crystal, system, functional, remark, quadrupole coupling C_Q of ⁷¹Ga [MHz], field-gradient asymmetry η
amorphous InGaZnO₄ quenched at 270 K/ps, "Ga atom (neighbours O at 1.82, 1.87 and 1.91 Å; H at 1.55 Å; nearest metal Ga at 3.12 Å; 1.55 Å from the defect) at an O vacancy holding one H (charge -1; as H on metal; the missing O was bonded to 1 In, 1 Ga and 2 Zn; nearest metals Ga at 1.9 Å, Zn at 2.4 Å, Zn at 2.5 Å, In at 2.9 Å and Ga at 3.4 Å)", HSE06 on r²SCAN geometries, "such values missed their lab check; a learned potential made the glass; it may ionize in a larger cell; metals trap two of the electrons, and in HSE06 such forms are almost never as stable as charge +1; the sign means little, as η is near 1", -24.8, 0.99